Calculations on Ag<sub>3</sub>Au (I4/mmm) with r²SCAN (remark: doubtful) yield a density of states within about 0.4 eV of the Fermi level of 0.255 states/eV per atom.

With PBEsol+DMFT, we obtain for substitutional vanadium on the Zn site (site 3 of 8) in SZn (P3m1) (1-in-24 replacement) a largest lasting moment of a d shell in the paramagnet of 2.863 μB and a largest instantaneous moment of a d shell of 2.974 μB.

Calculations on Ca<sub>2</sub>GeP<sub>2</sub>(100) surface (Cmc2<sub>1</sub>) (5.7 Å slab) with r²SCAN yield a work function of 3.35 eV.

With SOGGA, we obtain for F<sub>6</sub>MgRa<sub>2</sub> (I4/mmm) (remark: doubtful) a hole mass (harmonic mean over directions) of 3.158 m_e.

Calculations on BaIr<sub>4</sub>Si<sub>4</sub>(001) surface (I4/m) (6.1 Å slab) with r²SCAN+SOC yield a density of states within about 0.2 eV of the Fermi level of 0.564 states/eV per atom.

Calculations on Ir<sub>3</sub>Sc<sub>4</sub> (R-3m) with GGA-PBEsol yield an energy of formation of -0.88 eV/atom.

Calculations on substitutional P on the Te site in La<sub>3</sub>STe<sub>2</sub> (P-3m1) (1-in-8 replacement) with r²SCAN+SOC yield a density of states within about 0.4 eV of the Fermi level of 0.579 states/eV per atom.

With r²SCAN, we obtain for InMg<sub>7</sub>Sn<sub>2</sub>(100) surface (I4/mmm) (7.2 Å slab) a surface energy of 0.65 J/m2.